{"formula": "amorphous InGaZnO4 of low density (5.24 g/cm³)", "case": "Zn atom (bonded to 4 O at 1.96 to 2.01 Å), defect-free, quenched sample 7", "xc": "LAK on r2SCAN geometries", "remark": "such values missed their lab check; a learned potential made the glass; the sign means little, as η is near 1", "⁶⁷Zn quadrupole coupling constant (C_Q) [MHz]": 16.1}
{"formula": "adsorbed CH3NH on Si-terminated tetragonal WSi2(112)", "xc": "optB88-vdW//rev-vdW-DF2", "remark": "the same calculation in rev-vdW-DF2 missed its lab check", "E_form (ref. CH4(g), NH3(g), H2(g)) [eV]": -0.28}
{"formula": "clean (100)-oriented TiN surface", "case": "surface Ti atom (bonded to 5 N, and to Cl of the adsorbate; 0.1 Å above the adsorbate-free surface's top heavy atom) beside adsorbed atomic Cl, areal coverage of 0.86 per square nanometer", "xc": "r2SCAN ΔSCF on r2SCAN+rVV10 geometries", "remark": "its lab check passed, but had no case like this", "Ti 2p3/2 chemical shift referenced to the substrate's own Ti 2p3/2 line [eV]": 0.53, "Ti 2p3/2 XPS shift due to initial-state effects, measured from the substrate's own peak [eV]": 0.63, "final-state contribution to the Ti 2p3/2 core-level shift relative to the substrate peak [eV]": -0.10}
{"formula": "H2O + Ge(OH)3(GeH3) → GeH4 + Ge(OH)4 (in water)", "case": "in pure water, 1 M undissociated molecules, continuum solvation only", "xc": "ωB97M-V/C-PCM//B3LYP-D4", "remark": "checked against only a few measurements", "ΔrG(25 °C) [kJ/mol]": -18.8}